Simulation summary

interstitial hydrogen in amorphous indium titanium oxide (In:Ti = 5:1), site-averaged; HSE (remark: a learned potential made the glass; not checked against measurements; the RPA puts such levels lower in energy; single trapped electrons weren't searched, and may be lower in hybrids); +1/-1 charge-state transition level measured downward from the CBM (non-hydride configurations excluded at -1): -0.91 eV
interstitial hydrogen in amorphous indium tungsten oxide (In:W = 14:1), average over samples; r²SCAN (remark: a learned potential made the glass; not checked against measurements; the RPA puts such levels lower in energy; single trapped electrons weren't searched, and may be lower in hybrids); (+1/-1) transition level below the conduction band minimum (most stable site for each charge state, hydride only for charge -1): -1.31 eV